First-principles data

With r2SCAN+rVV10, we obtain for TiCl4 adsorbed on a full inhibitor layer of acetic acid (bound by AcOH → C2H3O2* + ½ H2; 5.6 per nm²) on TiN (100), bare (simulation cell cross-section 1.78 nm²) (remark: the adsorbed precursor is ionized, so this holds only at about one per cell) a shortest distance from the molecule's Cl to an inhibitor's H of 2.70 Å, a height of the precursor's Ti above the undisturbed layer's top heavy atom of 3.3 Å and a net Bader charge of the adsorbed molecule of -0.49 e.